Calculated properties

We ran RPBE//rev-vdW-DF2 on the dissociation of adsorbed MoO2Br2 into adsorbed MoO2Br and Br on C2H5-precovered Mo(110) (3.6 C2H5 per nm²) (1.12 nm² surface supercell) (remark: the barrier may be too high, as the path starts above the reactants' lowest state; the saddle has no imaginary mode on a rigid slab; the layer rearranges into a higher form than its reference, and a lower one may exist) and found that its energy of the transition state relative to the gas-phase reactant is -1.22 eV and its energy of the transition state less that on the clean surface, both relative to the gas is 1.85 eV.
When AlH2(CH2CHCH2)* → AlH2* + CH2CHCH2* on Al/Ir-terminated IrAl(110) is calculated with RPBE//rev-vdW-DF2 (remark: the barrier may be far too high, as the path may not begin at the reactant's lowest pose; an earlier saddle may be higher), the energy of the transition state relative to the gas-phase reactant is -1.18 eV.